1. cubic Co in Fm-3m, no. 225, aluminum as a solute on the (111) face, unreconstructed stepped (332) surface, 11.3 Å wide terraces, close-packed B steps with triangular microfacets, decorated with one Al adatom every 7.3 Å along the edge: r²SCAN+rVV10 on rescaled PBEsol geometries magnetic moment on the Al atom 0.0 μ_B